Calculated properties

formula  space group  case  method  result
TiGaSb  Fdd2, #43  under biaxial strain of +2.4% in the (010) plane  PBEsol  maximum first-shell Ti–neighbour separation r$_{max}$ 3.491 Å; relative change in the (010) interplanar spacing -1.018 %
Hf$_{2}$ZrTiO$_{8}$  Pmm2, #25  P = 4.5 GPa  r²SCAN  maximum first-shell Ti–neighbour separation r$_{max}$ 1.965 Å; ΔV/V -2.393 %